DFT results

We ran PBE0-D3(BJ) on r2SCAN+rVV10 geometries on the reaction Si-H + CH3OH → Si-OCH3 + H2 of one molecule with one Si-H bond in a-Si:H with C_H = 10 at.% (simulation cell: H12Si108) (one typical site, bond length 1.5 Å, first shell of attacked Si: H 1.50 Å, Si 2.38 Å, Si 2.39 Å, Si 2.41 Å, first shell of leaving H: 1 Si) (remark: not checked against measurements; a learned potential made the glass; some cells of the glass have a lower form) and found that its energy of the pre-reaction complex relative to the gas-phase molecule and the bare glass is -0.23 eV.